Simulation summary

HSE06 predicts that the (11-20) face of calcium nickel oxide CaNiO3 (space group R-3c) (thickness t = 10.6 Å) has a computed smallest direct gap of 0.874 eV.

HSEsol gives a sheet of SiTe (silicon monotelluride) (space group C2) (thickness of 3 layers) a computed smallest direct gap of 1.103 eV.

PBEsol predicts that the (1 0 0) face of YHOSe (space group P21/m) (thickness t = 20.6 Å) has a computed smallest direct gap of 2.510 eV.

LDA gives the (11-20) face of rubidium yttrium thallium sulfide RbY2TlS4 (space group P-6m2) (thickness t = 10.0 Å) a computed smallest direct gap of 2.008 eV.

HSE06@PBE gives a sheet of 1T-SnSSe (1 ML) a computed smallest direct gap of 2.169 eV.

HSE06 gives the (1 0 0) face of Cd3S2Te (space group Imm2) (thickness t = 4.3 Å) a computed smallest direct gap of 2.986 eV.

HSE06 predicts that the (11-20) face of ordered In0.25Al0.75N (space group R3m) (thickness t = 6.4 Å) has a computed smallest direct gap of 2.512 eV.

HISS gives the rhodium molybdenum oxide Rh2MoO6 (space group P42/mnm) (remark: doubtful) a computed smallest direct gap of 1.544 eV.

N12 predicts that the (1 0 0) face of ordered Cd0.6Zn0.4S0.6Te0.4 (space group I-4m2) (thickness t = 8.4 Å) has a computed smallest direct gap of 1.176 eV.

HSE06 gives a sheet of BiSbSeTe2 (space group R3m) (3 layers) a computed smallest direct gap of 0.740 eV.

HSE12 predicts that Ga2InAs2Sb (space group I-4m2) has a computed smallest direct gap of 0.667 eV and a hole mass (harmonic mean over directions) of 0.098 m_e.

HSE06 predicts that a (100) film of Rb2PBr5 (ca. 12 Å thick, in the ordered crystal's own setting) has a computed smallest direct gap of 3.028 eV.

HSE06 predicts that the (1 1 0) face of ordered MgSe0.5Te0.5 (space group P4/mmm) (thickness t = 11.4 Å) has a computed smallest direct gap of 1.933 eV.

HSE06 gives the (0 1 0) face of BaTeI (space group Immm) (thickness t = 16.2 Å) a computed smallest direct gap of 1.910 eV.

HSE06 predicts that Hg3S2Se (space group Cmc21) has a computed smallest direct gap of 0.270 eV.

PBEsol predicts that the (0 0 1) face of strontium gold phosphide SrAuP (space group P213) (thickness t = 9.8 Å) has a computed smallest direct gap of 0.500 eV.

HISS gives the (11-20) face of ordered In0.5Ga0.5F3 (space group R-3) (thickness t = 7.8 Å) a computed smallest direct gap of 6.920 eV.

HSE12s predicts that the (1 1 0) face of Sr-Ag-Bi compound Sr2AgBi (space group Fm-3m) (thickness t = 5.6 Å) has a computed smallest direct gap of 0.585 eV.

HSEsol predicts that a (0001) film of LaBr3 (lanthanum(III) bromide) (approximately 11 Å thick, with Cl on the outermost Br sites) has a computed smallest direct gap of 4.489 eV.

HSE06 gives Ba2PdPH (space group P21/m) a computed smallest direct gap of 1.177 eV.

r2SCAN gives the (1 1 0) face of Mg-Sn-Bi compound MgSnBi2 (space group I-42d) (thickness t = 9.5 Å) a computed smallest direct gap of 0.660 eV.

LDA predicts that the (11-20) face of lead tin telluride PbSnTe2 (space group R3m) (thickness t = 8.8 Å) has a computed smallest direct gap of 0.905 eV.

r2SCAN+rVV10 predicts that the copper tin chloride Cu2SnCl6 (space group R3) has a computed smallest direct gap of 1.110 eV.

HSE06 predicts that the (1 1 1) face of Tl2PtCl6 (thallium chloroplatinate) (space group Fm-3m) (thickness t = 16.8 Å) has a computed smallest direct gap of 3.081 eV.